DFT results

## alpha-aluminium oxide (space group #167), Ga_{Al}-N_{O} associate, charge +2, spin 1/2, about C1 symmetry, nucleus: Al with 5 O at 1.84 to 1.96 Å and 1 N at 2.10 Å, 2.1 Å from the atom with the most spin
DD-PBE0 on HSE06 geometries results
remark: the isotropic part lacks core polarization
isotropic ²⁷Al hyperfine coupling a: -15.4 MHz
axial ²⁷Al hyperfine coupling b (A∥ = a + 2b): 2.39 MHz